Calculated properties

The point defect I$_\text{Se}$ (3-fold site) in As2 S1 Se2 (C2/m, No. 12) (1/12 substitution) was studied in rVV10, where its substitution energy E$_{sub}$ equals 0.05 eV.

Within DFT-r2SCAN, Rh substituting for Ti in gamma-TiAl (P4/mmm) (1 in 16) is found to have a cell parameter a of 2.808 Å, a c of 4.033 Å, an average bond length at the dopant site (12 nearest neighbors) of 2.791 Å and a relative change in mean atomic volume of -0.979 %.

the Ga2 In3 P1 Sb4(1 0 0) surface (Imm2, No. 44) (t$_{film}$ = 8.8 Å) was studied in DFT-HSE06 (remark: doubtful: it includes the strain energy of another functional's geometry), where its surface energy γ equals 0.41 J m⁻².

Within DFT-HSE06, the Mg2 Ni1 Si1(10$\bar{1}$0) surface (P6$_3$/mmc, No. 194) (t$_{film}$ = 10.6 Å) is found to have an electronic density of states near the Fermi level (within about 0.4 eV) of 0.273 states/eV per atom.